Calculated properties

We ran r2SCAN+U on VMn2O5 [C2/c, monoclinic] and found that its formation energy with respect to competing phases is 33 meV atom⁻¹.
We ran r2SCAN meta-GGA on ThPtGe [P63mc] and found that its formation energy with respect to competing phases is -86 meV atom⁻¹ and its density of states at the Fermi level is 0.22 per eV per atom.
When NbXeBr5 [P-1, triclinic] is calculated with r2SCAN+rVV10, the formation energy with respect to competing phases is 13 meV atom⁻¹ and the E_coh is 2.90 eV atom⁻¹.
We ran r2SCAN+U on Cr3Ga2O8 [P1, triclinic] and found that its formation energy with respect to competing phases is 51 meV atom⁻¹.